DFT results

1. Ga-Zn-O in the amorphous phase (Ga:Zn at. ratio 2:1), Ga atom (neighbours O at 1.83, 1.84, 1.88 and 1.92 Å; nearest metal Ga at 3.09 Å; 2.63 Å from the defect) at an O vacancy (charge +2; the missing O was bonded to 2 Ga and 1 Zn; nearest metals Ga at 2.3 Å, Ga at 2.5 Å, Ga at 2.6 Å, Zn at 3.1 Å and Ga at 3.4 Å): HSE06 on r2SCAN geometries (remark: such values missed their lab check; a learned potential made the glass) quadrupole coupling C_Q of ⁷¹Ga -19.5 MHz, field-gradient asymmetry η 0.27